First-principles data

gallium(III) nitride, Ru interstitial (Ru_i), total spin moment of 1 μB in the +1 charge state and 0 μB in the 0 charge state, with a metastable structure in the +1 charge state; r²SCAN (remark: one charge is never the lowest (negative U); the spin is unsure; such values missed their lab check); structural relaxation energy of the q = +1 state from the atomic positions of the q = 0 state 0.47 eV; Huang–Rhys S of the final charge state +1 after a vertical transition at the geometry of charge state 0 9.4; effective vibrational energy ħΩ of the charge +1 state along the +1/0 configuration coordinate 41 meV; structural relaxation energy of the q = 0 state from the atomic positions of the q = +1 state 0.48 eV; Huang–Rhys S of the final charge state 0 after a vertical transition at the geometry of charge state +1 9.4; effective vibrational energy ħΩ of the charge 0 state along the +1/0 configuration coordinate 44 meV
alpha-quartz silicon dioxide, H–As complex (H_i–As_Si), total spin moment of 1 μB in the +1 charge state and 0 μB in the 0 charge state, with a metastable structure in the +1 charge state; HISS (remark: it has rearranged away from the named sites; one charge is never the lowest (negative U); such values missed their lab check); structural relaxation energy of the q = +1 state from the atomic positions of the q = 0 state 1.56 eV; structural relaxation energy of the q = 0 state from the atomic positions of the q = +1 state 1.78 eV
InGaZnO4 [P2/m], interstitial H next to interstitial O, with its cations ordered, net spin 1 μB at charge 0 and 0 μB at charge -1; r²SCAN (remark: one charge is never the lowest (negative U); such values missed their lab check); structural relaxation energy of the q = 0 state from the atomic positions of the q = -1 state 0.52 eV; Huang–Rhys S of the final charge state 0 after a vertical transition at the geometry of charge state -1 22; effective vibrational energy ħΩ of the charge 0 state along the 0/-1 configuration coordinate 14 meV; structural relaxation energy of the q = -1 state from the atomic positions of the q = 0 state 1.18 eV; Huang–Rhys S of the final charge state -1 after a vertical transition at the geometry of charge state 0 41; effective vibrational energy ħΩ of the charge -1 state along the 0/-1 configuration coordinate 25 meV
silicon, O–vacancy complex (O_i–Va_Si), total spin moment of 0 μB in the 0 charge state and 1 μB in the -1 charge state; HISS (remark: a lower electronic state was found; such values missed their lab check); structural relaxation energy of the q = 0 state from the atomic positions of the q = -1 state 0.16 eV; Huang–Rhys S of the final charge state 0 after a vertical transition at the geometry of charge state -1 11; effective vibrational energy ħΩ of the charge 0 state along the 0/-1 configuration coordinate 14 meV; structural relaxation energy of the q = -1 state from the atomic positions of the q = 0 state 0.20 eV; Huang–Rhys S of the final charge state -1 after a vertical transition at the geometry of charge state 0 12; effective vibrational energy ħΩ of the charge -1 state along the 0/-1 configuration coordinate 17 meV
β-silicon nitride, Sn dopant on a Si site (Sn_Si), total spin moment of 0 μB in the 0 charge state and 1 μB in the -1 charge state; DD-r²SCAN (remark: one charge is never the lowest (negative U); such values missed their lab check); structural relaxation energy of the q = 0 state from the atomic positions of the q = -1 state 1.78 eV; Huang–Rhys S of the final charge state 0 after a vertical transition at the geometry of charge state -1 64; effective vibrational energy ħΩ of the charge 0 state along the 0/-1 configuration coordinate 25 meV; structural relaxation energy of the q = -1 state from the atomic positions of the q = 0 state 1.15 eV; Huang–Rhys S of the final charge state -1 after a vertical transition at the geometry of charge state 0 37; effective vibrational energy ħΩ of the charge -1 state along the 0/-1 configuration coordinate 26 meV
aluminum nitride, N on the Al site (N_Al), total spin moment of 0 μB in the 0 charge state and 1 μB in the -1 charge state, with a metastable structure in the -1 charge state; r²SCAN (remark: a lower electronic state was found; such values missed their lab check); structural relaxation energy of the q = 0 state from the atomic positions of the q = -1 state 0.95 eV; Huang–Rhys S of the final charge state 0 after a vertical transition at the geometry of charge state -1 16; effective vibrational energy ħΩ of the charge 0 state along the 0/-1 configuration coordinate 54 meV; structural relaxation energy of the q = -1 state from the atomic positions of the q = 0 state 2.22 eV; Huang–Rhys S of the final charge state -1 after a vertical transition at the geometry of charge state 0 51; effective vibrational energy ħΩ of the charge -1 state along the 0/-1 configuration coordinate 41 meV
HZO [Pc, No. 7], W dopant on a Hf site (W_Hf), total spin moment of 2 μB in the 0 charge state and 3 μB in the -1 charge state; HISS (remark: such values missed their lab check); structural relaxation energy of the q = 0 state from the atomic positions of the q = -1 state 1.47 eV; Huang–Rhys S of the final charge state 0 after a vertical transition at the geometry of charge state -1 44; effective vibrational energy ħΩ of the charge 0 state along the 0/-1 configuration coordinate 29 meV; effective vibrational energy ħΩ of the charge -1 state along the 0/-1 configuration coordinate 24 meV
α-aluminium oxide [R-3c, No. 167], vacant O site (Va_O), total spin moment of 0 μB in the 0 charge state and 1 μB in the -1 charge state; HSE (remark: one charge is never the lowest (negative U); from an extrapolated curve; such values missed their lab check); structural relaxation energy of the q = -1 state from the atomic positions of the q = 0 state 1.64 eV; Huang–Rhys S of the final charge state -1 after a vertical transition at the geometry of charge state 0 38
monoclinic hafnium dioxide [P2_1/c, No. 14], Ta interstitial (Ta_i), total spin moment of 0 μB in the +3 charge state and 1 μB in the +2 charge state; DD-r²SCAN (remark: the spin is unsure; a lower electronic state was found; such values missed their lab check); structural relaxation energy of the q = +3 state from the atomic positions of the q = +2 state 0.97 eV; Huang–Rhys S of the final charge state +3 after a vertical transition at the geometry of charge state +2 28; effective vibrational energy ħΩ of the charge +3 state along the +3/+2 configuration coordinate 28 meV; structural relaxation energy of the q = +2 state from the atomic positions of the q = +3 state 1.02 eV; Huang–Rhys S of the final charge state +2 after a vertical transition at the geometry of charge state +3 29; effective vibrational energy ħΩ of the charge +2 state along the +3/+2 configuration coordinate 29 meV
magnesia, P dopant on an O site (P_O), total spin moment of 1 μB in the 0 charge state and 0 μB in the -1 charge state; DD-r²SCAN (remark: such values missed their lab check); structural relaxation energy of the q = 0 state from the atomic positions of the q = -1 state 1.12 eV; Huang–Rhys S of the final charge state 0 after a vertical transition at the geometry of charge state -1 17; effective vibrational energy ħΩ of the charge 0 state along the 0/-1 configuration coordinate 58 meV; structural relaxation energy of the q = -1 state from the atomic positions of the q = 0 state 1.15 eV; Huang–Rhys S of the final charge state -1 after a vertical transition at the geometry of charge state 0 17; effective vibrational energy ħΩ of the charge -1 state along the 0/-1 configuration coordinate 59 meV
4H-SiC [P63mc], F on C's site, on the hexagonal site of C, net spin 1 μB at charge 0 and 0 μB at charge -1, in a metastable form at charge 0; r²SCAN (remark: such values missed their lab check); structural relaxation energy of the q = 0 state from the atomic positions of the q = -1 state 0.49 eV; Huang–Rhys S of the final charge state 0 after a vertical transition at the geometry of charge state -1 8.7; effective vibrational energy ħΩ of the charge 0 state along the 0/-1 configuration coordinate 51 meV; structural relaxation energy of the q = -1 state from the atomic positions of the q = 0 state 0.36 eV; Huang–Rhys S of the final charge state -1 after a vertical transition at the geometry of charge state 0 5.9; effective vibrational energy ħΩ of the charge -1 state along the 0/-1 configuration coordinate 52 meV
beta-Ga2O3 [C2/m], vacancy of O, on the O site with 3 Ga neighbours at a mean 1.87 Å, net spin 1 μB at charge +1 and 0 μB at charge 0, in a metastable form at charge +1; HSE (remark: one charge is never the lowest (negative U); such values missed their lab check); structural relaxation energy of the q = +1 state from the atomic positions of the q = 0 state 1.25 eV; Huang–Rhys S of the final charge state +1 after a vertical transition at the geometry of charge state 0 42; effective vibrational energy ħΩ of the charge +1 state along the +1/0 configuration coordinate 25 meV; structural relaxation energy of the q = 0 state from the atomic positions of the q = +1 state 1.40 eV; Huang–Rhys S of the final charge state 0 after a vertical transition at the geometry of charge state +1 39; effective vibrational energy ħΩ of the charge 0 state along the +1/0 configuration coordinate 31 meV
monoclinic zirconium oxide, Ge dopant on a Zr site (Ge_Zr), total spin moment of 1 μB in the -1 charge state and 0 μB in the -2 charge state; r²SCAN (remark: one charge is never the lowest (negative U); such values missed their lab check); structural relaxation energy of the q = -1 state from the atomic positions of the q = -2 state 1.05 eV; Huang–Rhys S of the final charge state -1 after a vertical transition at the geometry of charge state -2 20; effective vibrational energy ħΩ of the charge -1 state along the -1/-2 configuration coordinate 47 meV; structural relaxation energy of the q = -2 state from the atomic positions of the q = -1 state 0.98 eV; Huang–Rhys S of the final charge state -2 after a vertical transition at the geometry of charge state -1 20; effective vibrational energy ħΩ of the charge -2 state along the -1/-2 configuration coordinate 43 meV
zinc(II) oxide, H–vacancy complex (H_i–Va_O), total spin moment of 1 μB in the +2 charge state and 0 μB in the +1 charge state, with a metastable structure in the +1 charge state; HISS (remark: one charge is never the lowest (negative U); the pair isn't bound at some charges; such values missed their lab check); structural relaxation energy of the q = +2 state from the atomic positions of the q = +1 state 1.27 eV; Huang–Rhys S of the final charge state +2 after a vertical transition at the geometry of charge state +1 74; effective vibrational energy ħΩ of the charge +2 state along the +2/+1 configuration coordinate 15 meV; structural relaxation energy of the q = +1 state from the atomic positions of the q = +2 state 1.24 eV; Huang–Rhys S of the final charge state +1 after a vertical transition at the geometry of charge state +2 59; effective vibrational energy ħΩ of the charge +1 state along the +2/+1 configuration coordinate 19 meV
bixbyite indium sesquioxide, Cu dopant on an In site (Cu_In), In site surrounded by 6 O atoms averaging 2.18 Å away, m_tot(q = +1) = 3 μB, m_tot(q = 0) = 2 μB; HSE (remark: the spin is unsure; from an extrapolated curve; such values missed their lab check); structural relaxation energy of the q = +1 state from the atomic positions of the q = 0 state 0.68 eV; Huang–Rhys S of the final charge state +1 after a vertical transition at the geometry of charge state 0 22